Calculated properties

RPBE//rev-vdW-DF2 run on *Mo(CO)₆ → *Mo(CO)₅ + *CO on Mo(110) (CO precoverage 4.6 nm⁻²), lateral cell area: 1.75 nm² (remark: the barrier may be too high, as the path starts above the reactants' lowest state) finished: activation barrier from the adsorbed reactant = 0.34 eV, energy of the transition state relative to the gas-phase reactant = -1.61 eV, energy of the transition state less that on the clean surface, both relative to the gas = 0.53 eV
RPBE//rev-vdW-DF2 run on the reaction Ru(C6H6)(chd)* → Ru(chd)* + C6H6* on Ru(0001) precovered with 7.5 O per nm², 1.59 nm² cell, chd: 1,3-cyclohexadiene (remark: DFT didn't follow the whole path; the saddle is mainly another motion than the bond's breaking; the reactant is unbound in this method, so this means little) finished: activation barrier from the adsorbed reactant = 1.23 eV